DFT results

Q: What does DFT (r2SCAN) give for a near-interfacial O_i defect in a heterostructure of HfO2/SiO2 on Si0.75Ge0.25(001) epitaxially strained to Si (d = 0.9 Å from interface 1 (upper Si0.75Ge0.25(001)/a-SiO2 interface) into amorphous SiO2, q = 0: 2 Si neighbours, q = -2: 2 Si neighbours) (remark: one site in one model; one charge is only metastable; its rebonding leaves an atom further out short of a bond; the defect moves or rebonds away from this site; not converged with the cell's size; its depth differs with its charge; the same calculation in HSE06 missed its lab check)?
A: The transition level above valence band of Si0.75Ge0.25 (0/-2) is -0.64 eV and the transition level above valence band of Si0.75Ge0.25 (-1/-2) is -1.72 eV.

Q: What does HISS give for a germanium vacancy (V_Ge) near the interface of SiO2 with (110)-oriented Si0.75Ge0.25 biaxially strained to match silicon (4.6 Å inside the Si0.75Ge0.25 layer from interface no. 2, 4-fold Si coordination) (remark: one site in one model; the defect moves or rebonds away from this site; the same calculation in HSE06 missed its lab check)?
A: The transition level above valence band of Si0.75Ge0.25 (+1/-2) is 0.66 eV.

Task: estimate the TASK result for In on Si's site with added H near the interface of pseudomorphic Si0.75Ge0.25 on Si(001) (3.4 Å deep in Si, measured from interface 1) (remark: one site in one model; one charge is only metastable; the passivant doesn't stay bonded at the defect; the same calculation in HSE06 missed its lab check).
Answer: transition level above valence band of Si0.75Ge0.25 (0/-1) 1.79 eV and transition level above valence band of Si0.75Ge0.25 (0/-2) 1.11 eV